Within HSE06 on r2SCAN+rVV10 geometries, 2H-MoS2:Sn (P63/mmc, [Sn] = 7.7×10²⁰ cm⁻³, 4.17% of Mo sites) (bulk layered material, dopants in the neutral charge state, periodically repeated, pristine-host r2SCAN+rVV10 cell, C2v (mm2) point symmetry at the dopant site, without SOC) (remark: not checked against measurements; another form is close in energy, and other methods may prefer it) is found to have a calculated gap between occupied and unoccupied bands of the doped supercell at the sampled k-points of 0.497 eV. Within HSE06 on r2SCAN geometries, In2O3 (Ia-3) with P on 6.25% of the In sites (1.9×10²¹ cm⁻³) (periodic array of neutral dopants, site beside 6 O, at the undoped r2SCAN lattice, site symmetry 2, no spin-orbit coupling) (remark: not checked against measurements; the host is distorted throughout the cell; its carriers just fill a band of the ordered array, and might be free in a random alloy) is found to have a calculated gap between occupied and unoccupied bands of the doped supercell at the sampled k-points of 0.033 eV. Within HSE06 on r2SCAN geometries, Bi-doped GaN (P63mc, 2.78% of N sites substituted, 1.2×10²¹ cm⁻³) (periodically doped with neutral impurities, r2SCAN cell parameters from before doping, excluding SOC) (remark: not checked against measurements; other states lie between the host-like edges) is found to have a calculated gap between occupied and unoccupied bands of the doped supercell at the sampled k-points of 1.630 eV. heavily N-doped Si3Ge (P-4m2) with 0.521% substitution on the Si sublattice (1.9×10²⁰ cm⁻³) (ordered alloy, periodic neutral dopants, site beside 4 Si, r2SCAN lattice of the undoped material, site symmetry m, SOC not included) was studied in LAK on r2SCAN geometries (remark: not checked against measurements; other states lie between the host-like edges), where its calculated gap between occupied and unoccupied bands of the doped supercell at the sampled k-points equals 0.881 eV. 2H-WSe2:O (P63/mmc, 6.25% Se-site substitution, [O] = 2.0×10²¹ cm⁻³) (layered bulk crystal, periodic neutral dopants, pristine r2SCAN+rVV10 cell, no SOC) was studied in TASK on r2SCAN+rVV10 geometries (remark: not checked against measurements; other states lie between the host-like edges), where its calculated gap between occupied and unoccupied bands of the doped supercell at the sampled k-points equals 0.960 eV. Within HSE06 on r2SCAN geometries, crystalline SiGe (F-43m) containing 6.25 S_Ge impurities per hundred Ge sites (1.5×10²¹ cm⁻³) (non-SOC calculation, ordered alloy host at its undoped r2SCAN lattice constants, periodic neutral impurity array) (remark: not checked against measurements; its carriers are neither clearly free nor bound) is found to have a calculated gap between occupied and unoccupied bands of the doped supercell at the sampled k-points of 0.070 eV. 2H-MoTe2:Br (P63/mmc, 6.25% Te-site substitution, [Br] = 1.6×10²¹ cm⁻³) (3D bulk layered phase, charge-neutral ordered dopants, undoped r2SCAN+rVV10 cell, dopant site with only a mirror plane (m), no spin-orbit) was studied in HSE06 on r2SCAN+rVV10 geometries (remark: not checked against measurements; another form is close in energy, and other methods may prefer it), where its calculated gap between occupied and unoccupied bands of the doped supercell at the sampled k-points equals 0.672 eV. Within r2SCAN, 4H-SiC:Mg (P63mc, [Mg] = 3.0×10²¹ cm⁻³, 6.25% of Si sites) (dopants: neutral and periodic, site: quasi-cubic, neighbors: 4 C, lattice: undoped r2SCAN, site symmetry: 3m, SOC: off) (remark: not checked against measurements; another form is close in energy, and other methods may prefer it) is found to have a calculated gap between occupied and unoccupied bands of the doped supercell at the sampled k-points of 0.025 eV.